Calculated properties

| Crystal | Space group | System | Theory | Remark | WF [eV] |
|---|---|---|---|---|---|
| Ta7Mo | R-3m, No. 166 | (11-20) face, slab thickness = 6.9 Å | r2SCAN | - | 4.8 |
| Ag2Te3 | Immm | (010) surface, 4.3 Å film | r2SCAN+D3(BJ) | - | 4.0 |
| Pd5Zn | P-62m | (10-10) surface, 8.2 Å film | MS-B86bl | - | 4.4 |
| SrPd2Bi | Pna21, No. 33 | (0 1 0) face, slab thickness = 9.7 Å | PBEsol | - | 3.6 |
| Y5CuTe4 | I4/m | (110) surface, 13.4 Å film | r2SCAN | - | 3.4 |
| BaIrGe | P4/nmm, No. 129 | (1 0 0) face, slab thickness = 4.2 Å | HISS+SOC | - | 2.6 |
| SrRh2Al2 | P4/nmm, No. 129 | (1 0 0) face, slab thickness = 8.6 Å | v2-sregTM | - | 3.7 |
| ZrIrCoZn | F-43m, No. 216 | (1 1 0) face, slab thickness = 10.8 Å | r2SCAN | - | 4.3 |
| Sr2Pd2Ag | P4/mbm | (100) surface, 14.8 Å film | WC | - | 1.6 |
| BaAu2Sn2 | P4/nmm, No. 129 | (1 0 0) face, slab thickness = 4.8 Å | LDA | - | 3.3 |
| Sc5Zn4Al | P4/mmm, No. 123 | (1 0 1) face, slab thickness = 6.5 Å | HSE06 | - | 3.5 |
| ordered Sc2Ga0.5Al0.5N | P-6m2, No. 187 | (11-20) face, slab thickness = 4.8 Å | LDA | - | 3.3 |
| WIr3Co2 | - | film with its surfaces parallel to the (110) planes, slab thickness of about 8 Å, indexed in the ordered cell, Co atoms nearest the surface replaced with Ni | HISS | doubtful: the run may have ended in a false, metastable or unconverged electronic or spin state | 4.8 |
| GePbC | P-3m1, No. 164 | (11-20) face, slab thickness = 3.9 Å | LDA | - | 4.7 |
| TaRu3Ge2 | P4/mmm, No. 123 | (1 1 0) face, slab thickness = 8.5 Å | rev-vdW-DF2 | - | 4.8 |
| RhPtNiAl3 | P4mm, No. 99 | (1 1 0) face, slab thickness = 4.1 Å | r2SCAN | - | 5.0 |
| Zr6N2O | Pnnm, No. 58 | (0 0 1) face, slab thickness = 4.9 Å | r2SCAN | - | 3.2 |
| HfZr4N | P-1, No. 2 | (1 1 0) face, slab thickness = 7.4 Å | PBEsol | - | 3.6 |
| La3FeC3 | Cmcm, No. 63 | (0 0 1) face, slab thickness = 10.9 Å | r2SCAN | doubtful | 3.0 |
| BaMg5Ga2 | Immm, No. 71 | (1 0 0) face, slab thickness = 11.2 Å | mBEEF | - | 3.4 |
| Sr3Pt4Ge2 | C2/m | (110) surface, 7.9 Å film | HSE06 | - | 3.2 |
| Zr4PtGa | I422, No. 97 | (1 0 0) face, slab thickness = 13.3 Å | mBEEF | - | 3.2 |
| CoGa2 | Cmcm, No. 63 | (0 0 1) face, slab thickness = 17.2 Å | PBEsol | - | 4.3 |
| UBC | Cmcm, No. 63 | (1 0 0) face, slab thickness = 3.6 Å | PBEsol | - | 3.2 |